Computed values

Within HSE06 on r2SCAN geometries, a Zn atom (bonded to 4 O; 3.62 Å from the defect) at interstitial H (charge -1; as H on metal; nearest metals Zn at 1.6 Å, Ga at 1.8 Å, Ga at 2.7 Å, In at 3.1 Å and Ga at 3.3 Å) in a-InGaZnO4 (remark: such values missed their lab check; a learned potential made the glass; usually not the lowest form at this charge) is found to have a ⁶⁷Zn quadrupole coupling constant (C_Q) of 27.8 MHz.